| Formula | Case | Method | Remark | net growth per cycle (GPC) of Ru at 100 °C [atoms/nm²] | net growth per cycle (GPC) of Ru at 200 °C [atoms/nm²] | net growth per cycle (GPC) of Ru at 300 °C [atoms/nm²] | net growth per cycle (GPC) of Ru at 400 °C [atoms/nm²] |
|---|---|---|---|---|---|---|---|
| thermal ALD cycle RuCl4 / purge / NH3 / purge for Ru on Ru(0001) | doses: 10 Pa for 2 s then 100 Pa for 10 s, with 5 s purges | a mean-field microkinetic model on RPBE//rev-vdW-DF2 (worse than guessing on published processes) | this model missed its lab check; no growth of Ru; that may be false, as this functional puts deposition too far uphill | 0.00 | 0.00 | 0.00 | 0.070 |